Simulation summary

r²SCAN gives Nb2Ga (I4/mmm) a density of states within about 0.2 eV of the Fermi level of 0.926 states/eV per atom, a mean Fermi velocity of 2.767 10⁵ m/s, a shear modulus (Hill average) of 66.66 GPa, a Young's modulus (Hill average) of 176.6 GPa, an elastic constant C11 of 242.7 GPa and an elastic constant C12 of 147.6 GPa.

r²SCAN gives Pd3O8 (No. 148) a volume of 11.0 Å³/atom.

TPSS predicts that Pt2In (P63/mmc) (-1% biaxial strain in the (0001) plane) has a density of states within about 0.2 eV of the Fermi level of 0.274 states/eV per atom.

r²SCAN gives ordered Mg0.5Cd0.5Se (No. 8) a volume of 27.5 Å³/atom.